Simulation summary

r2SCAN with semicore states gives an O atom (bonded to 1 In and 2 Ga at 1.89 to 2.13 Å) in amorphous phase of In-Ga-Zn-O with 1:2:1 cation stoichiometry (melt-quench model no. 4, without defects) (remark: such values missed their lab check; a learned potential made the glass) a NQCC C_Q for ¹⁷O of 5.77 MHz. r2SCAN-D4/SMD//B3LYP-D4 predicts that Ge–Ge bond scission in the Ge model cluster Ge(GeH3)F2–GeH3 by F⁻(aq) (3 additional explicit water molecules, 1 M etchant, associative mechanism) (remark: this method missed its lab check; no saddle was found, so a constrained structure stands in for it) has a first transition-state free energy referenced to the reactants at infinite separation (germanium–fluorine bond formation, 25 °C) of 30.9 kJ mol⁻¹. r2SCAN+rVV10 gives a C atom (in C5H13O2Si; bonded to 2 H, C and Si) of reacted Si(nPr)(OMe)3 (split into C5H13O2Si (on Mo) and CH3O (on Mo)) on bare Mo(110) slab (adsorbed at a surface density of 0.65 × 10¹⁴ per cm²) (remark: other products may be lower) a minimum C–H bond length of 1.10 Å, a d_max(C–H) of 1.14 Å, a bond length d(C-C) of 1.53 Å, a d(C–Si) of 1.91 Å and a perpendicular height above the outermost heavy atom of the adsorbate-free substrate of 2.7 Å. LAK on r2SCAN geometries predicts that an O atom (bonded to 3 In and 1 Ga; to 4 In without the defect; 2.84 Å from the defect) at interstitial H (charge -1; as H on metal; nearest metals Zn at 1.6 Å, Ga at 1.9 Å, Zn at 2.3 Å, Ga at 2.8 Å and Ga at 3.0 Å) in amorphous In-Ga-Zn oxide (In:Ga:Zn = 2:3:1) (remark: such values missed their lab check; a learned potential made the glass; usually not the lowest form at this charge) has a NQCC C_Q for ¹⁷O of 1.53 MHz. r2SCAN with a full core hole gives an O atom (neighbours Ga at 1.87 Å (which has 5 O), Ga at 1.89 Å (5 O), In at 2.07 Å (5 O); 3.64 Å from the defect) at an O vacancy (charge +2; the missing O was bonded to 3 In; nearest metals In at 1.9 Å, In at 2.3 Å, In at 2.4 Å, In at 3.1 Å and Ga at 3.2 Å) in amorphous indium gallium oxide with an atomic In:Ga ratio of 1:1 (broadening of 1 eV, energy axis shifted so the ZnO peak matches experiment) (remark: not checked against measurements; a learned potential made the glass) a cross section at the 1st of 2 maxima in the O K-edge NEXAFS spectrum of 0.94 Mb and a maximum cross-section σ_max of O K-edge absorption peak 2 of 2 of 0.69 Mb. rev-vdW-DF2//r2SCAN+rVV10 predicts that an inhibitor layer of methanesulfonic acid (bound by MeSO3H → CH3SO3* + ½ H2) on Ru(0001) (clean surface) (surface cell area 1.57 nm²) (remark: r2SCAN+rVV10 missed its lab check on layers' densities and losses) has a coverage-dependent reaction energy per added molecule (3.8 to 4.4 molecules per nm²) of -1.80 eV, a coverage-dependent reaction energy per added molecule (4.4 to 5.1 molecules per nm²) of -1.69 eV, a coverage-dependent reaction energy per added molecule (5.1 to 5.7 molecules per nm²) of -0.95 eV and a coverage-dependent reaction energy per added molecule (5.7 to 6.3 molecules per nm²) of 1.10 eV. B2GP-PLYP-D3(BJ)//ωB97X-D3(BJ) gives the gas-phase dissociative electron attachment e⁻ + Htriaz → (CH3)2CHNHNNC(CH3)2 + H⁻ (parent molecule: 1,3-diisopropyltriazene) (remark: not checked against measurements) a thermochemical threshold at 0 K of 2.77 eV. scalar-relativistic MP2 predicts that the Co + Te system (two neutral atoms in free space) (spin-polarized (unrestricted), lowest state found) (remark: unlike r2SCAN's) has a 2M_S at R = 1.2 Å of 1, a 2M_S at R = 1.3 Å of 1, a 2M_S at R = 1.4 Å of 1, a 2M_S at R = 1.5 Å of 1 and a 2M_S at R = 1.6 Å of 1. PBEsol + non-self-consistent spin-orbit coupling on rescaled r2SCAN geometries predicts that cubic tantalum (#229) (remark: not checked against measurements) has a bulk Sharvin conductance per unit area in the [011] direction at room temperature of 1.80 ×10¹⁵ S/m². ωB97M-V//ωB97X-D3(BJ) gives gaseous Ru(cyclo[C(C(CH3)2)CHCHC(CH3)CHCH])(tmm) (tmm: trimethylenemethane) a ground-state spin multiplicity (2S+1) of 2. a collision-limit estimate on ωB97M(2)//PBE0-D3(BJ) predicts that the gas-phase reaction Cu(hfac)(NH3) → Cu(hfac) + NH3 (hfac: hexafluoroacetylacetonato) (remark: not checked against measurements) has a log10 of the upper limit to the high-pressure-limit rate constant (s⁻¹) at 200 °C of 0.8, a log10 of the upper limit to the high-pressure-limit rate constant (s⁻¹) at 300 °C of 3.6 and a log10 of the upper limit to the high-pressure-limit rate constant (s⁻¹) at 400 °C of 5.6. rev-vdW-DF2 gives the band of the skeletal bend at Mo bonded to five C and N (mixed with the skeletal bend at C bonded to Mo and O; 2 modes per cell) at the reacting site after the step Mo(CO)6 → Mo(CO)5* + CO on (0001) surface of β-Si3N4 bearing 6.0 NH2 and 6.0 NH per square nanometer (1.5 nm² surface cell) (remark: such values missed their lab check in r2SCAN+rVV10; the product may have lower forms) a harmonic freq. (intensity-weighted avg.) of 626 1/cm.